Simulation summary

Calculations on the reaction O2* → 2 O* on Ru(10-15) precovered with 2.4 Me-amd per nm² (1.69 nm² cell, Me-amd: N,N'-dimethylacetamidinate) with harmonic transition-state theory on rev-vdW-DF2 (remark: this method missed its lab check on clean surfaces' barriers) yield a 300 °C reverse rate constant per site at unit coverages, log10(k/s⁻¹) of -17.1.

Calculations on the surface step BH3* + I* → BH2* + HI* on an Mo(321) slab carrying 6.3 preadsorbed I atoms per nm² (periodic surface cell of 1.11 square nanometres) with harmonic transition-state theory on optB88-vdW//rev-vdW-DF2 (remark: the same calculation in rev-vdW-DF2 missed its lab check on clean surfaces' barriers; an adsorbed state may be short-lived; the barrier may be too high, as the path starts above the reactants' lowest state; the layer rearranges into a higher form than its reference, and a lower one may exist) yield a 300 °C reverse rate constant per site at unit coverages, log10(k/s⁻¹) of 5.4.

Calculations on the reaction between adsorbed H2O and one oxygen adatom forming 2 surface-bound OH species on the (100) face of rhodium with harmonic transition-state theory on r2SCAN+rVV10//rev-vdW-DF2 (remark: the same calculation in rev-vdW-DF2 missed its lab check on barriers; a lower minimum than the products' lies just after the saddle; the saddle is mainly another motion than the bond's breaking) yield a 300 °C reverse rate constant per site at unit coverages, log10(k/s⁻¹) of 9.4.

With harmonic transition-state theory on RPBE//rev-vdW-DF2, we obtain for the reaction CO2* → CO* + O* on Ir(211) precovered with 5.5 O per nm² (1.09 nm² cell) a 300 °C reverse rate constant per site at unit coverages, log10(k/s⁻¹) of 0.3 and a decadic logarithm of the reactive sticking coefficient at 300 °C in the absence of blocking by the layer of -16.5.